Calculated properties

Within DFT (PBEsol), tetragonal Ag5Cu4 (I4/mmm) is found to have a calculated Eg of 0.00 eV.